rev-vdW-DF2 run on SiF2N(CH3)2/C49-TiSi2(021) (Si-terminated, a < c < b) finished: net Bader charge on the adsorbate = -0.64 e, work function change on adsorption (one adsorbate per 1.36 nm²) = -0.32 eV, highest harmonic wavenumber of the adsorbate = 3032 cm-1
r²SCAN+rVV10 run on HCl on the bare nickel (111) surface, coverage 1.20 per nm², intact (remark: at best metastable, as a reacted form is lower in r2SCAN+rVV10) finished: net Bader charge on the adsorbate = 0.02 e, work function change on adsorption = -0.44 eV, magnitude of the adsorbate's Hirshfeld spin moment = 0.02 μB
rev-vdW-DF2 run on SiHOH/Mo(110) adsorption system finished: net Bader charge on the adsorbate = -0.39 e, work function change on adsorption (one adsorbate per 1.12 nm²) = -0.12 eV, highest harmonic wavenumber of the adsorbate = 3708 cm-1
r²SCAN+rVV10 run on AlEt3 adsorbed on bare Co(0001), coverage 1.19 per nm², intact (remark: partly dissociated, with a bond stretched by over 18%; at best metastable, as a reacted form is lower in r2SCAN+rVV10; some Bader basins are ill defined) finished: net Bader charge on the adsorbate = 0.25 e
r²SCAN+rVV10 run on Pt(MeCp)Me3 adsorbed on amorphous InGaZnO4 with 6.9 OH per nm², coverage 0.86 per nm², intact (remark: one small patch, and a learned potential made the glass; the surface is metastable, as it has a lower form) finished: net Bader charge on the adsorbate = 0.03 e, vacuum level shift on adsorption = -0.17 eV
rev-vdW-DF2 run on ring-C6 adsorbed on Ir(111), ring-C6: a ring of bare carbon atoms finished: net Bader charge on the adsorbate = -1.04 e, work function change on adsorption (one adsorbate per 1.03 nm²) = -0.30 eV, highest harmonic wavenumber of the adsorbate = 1137 cm-1
r²SCAN+rVV10 run on EtNH2 adsorbed on Ru(0001), with a quarter layer of O in hcp hollows (2×2), coverage 0.99 per nm², intact finished: net Bader charge on the adsorbate = 0.17 e, work function change on adsorption = -1.03 eV
r²SCAN+rVV10 run on O2 adsorbed on chlorinated monoclinic HfO2(-111), with 2.3 terminal Cl and 6.9 bridging Cl per nm², coverage 0.76 per nm², intact finished: net Bader charge on the adsorbate = -0.01 e, vacuum level shift on adsorption = -0.03 eV, magnitude of the adsorbate's Hirshfeld spin moment = 1.99 μB